r2SCAN ΔSCF on r2SCAN+rVV10 geometries gives a C atom (in a molecule with no bond to the surface; bonded to H, O and C) of intact adsorbed benzaldehyde on low-cristobalite SiO2 (101) facet terminated by single silanols at 4.9/nm² (adsorption density 0.61 nm⁻²) (remark: not checked against measurements; less sure, as electrons probably drifted into a level that the hole pulls down) a core-level C 1s binding-energy shift (relative to C bonded to H, O and C in gaseous benzaldehyde) of 0.24 eV and a final-state (screening) part of the C 1s shift (relative to C bonded to H, O and C in gaseous benzaldehyde) of -0.95 eV.
PBEsol ΔSCF on r2SCAN+rVV10 geometries gives a C atom (in C9H24HfN3; bonded to 3 H and C; 2.9 Å above the adsorbate-free surface's top heavy atom) of the adsorbed product of the step Hf(NEtMe)4 → Hf(NEtMe)3* + NEtMe* on bare, unpassivated (0001) surface of the α polymorph of Al2O3 (adsorption density 0.73 nm⁻²) (remark: not checked against measurements; the product may have lower forms) a BE(C 1s) − BE(C 1s of C bonded to 3 H and one C in Hf(NEtMe)4 gas) of -1.13 eV.
PBEsol ΔSCF on r2SCAN+rVV10 geometries gives a C atom (bonded to H and 2 C; one of 3 alike) of intact adsorbed pyridine on amorphous HfO2 with 6.7 OH per nm² (coverage 0.84 per nm²) (remark: not checked against measurements; one small patch, and a learned potential made the glass) a core-level C 1s binding-energy shift (relative to C bonded to H and 2 C in gaseous pyridine, 1.39 and 1.39 Å from its heavy neighbours) of -0.84 eV.
PBEsol ΔSCF on r2SCAN+rVV10 geometries predicts that a C atom (bonded to 3 H and N, and to Ru of the surface; one of 2 alike) of intact adsorbed Ta(NMe2)5 on bare Ru(0001) slab (adsorption density 0.99 nm⁻²) (remark: not checked against measurements; at best metastable, as a reacted form is lower) has a C 1s XPS chemical shift vs. C bonded to 3 H and N in gas-phase Ta[N(CH3)2]5 (adsorbate-free surface work function added) of -0.29 eV.
HSE06 ΔSCF on r2SCAN+rVV10 geometries gives a C atom (in C5H13AlO; bonded to 3 H and Al; one of 2 alike) of reacted AlMe2(OiPr) (inserted into a surface Si-Si bond) on H–Si(100)(2×1) with one Si–H bond per dimer atom (adsorption density 0.85 nm⁻²) (remark: not checked against measurements; other products may be lower) a chemical shift of the carbon 1s binding energy relative to carbon bound to 3 H and Al in dimethylaluminium isopropoxide vapour of -1.75 eV.
PBEsol ΔSCF on r2SCAN+rVV10 geometries gives a C atom (bonded to 2 H, C and Al; C-C 1.53 Å, C-Al 2.03 Å) of intact adsorbed AlEt3 on Mo(110) with one threefold-site O atom per two top-layer Mo atoms (2×1 periodicity) (adsorption density 0.89 nm⁻²) (remark: not checked against measurements; at best metastable, as a reacted form is lower) a core-level C 1s binding-energy shift (relative to C bonded to 2 H, C and Al in gaseous AlEt3, after adding the adsorbate-free surface's work function) of -1.18 eV.